Calculated properties

When Cmcm NiB(010) on F-43m CdS(100) is calculated with r2SCAN+rVV10 with HSE06 band edges (remark: this method failed a lab check: a barrier's change between two metals on one substrate), the n-SBH is 0.53 eV and the p-SBH is 1.58 eV.
We ran r2SCAN+rVV10 with HSE06 band edges on Cmcm NiB(110) on Fd-3m Y2Ti2O7(110) (remark: this method failed a lab check: a barrier's change between two metals on one substrate) and found that its n-SBH is 0.94 eV and its p-SBH is 3.56 eV.
We ran r2SCAN+rVV10 with HSE06 band edges on hexagonal Tb(101̄0) on cubic CdS(110) (remark: this method failed a lab check: a barrier's change between two metals on one substrate; 4f levels left out) and found that its n-SBH is -0.19 eV and its p-SBH is 2.30 eV.
We ran r2SCAN+rVV10 with HSE06 band edges on TiSi₂(021) (Cmcm) on cubic SiGe(110) (remark: this method failed a lab check: a barrier's change between two metals on one substrate) and found that its n-SBH is 0.61 eV and its p-SBH is 0.40 eV.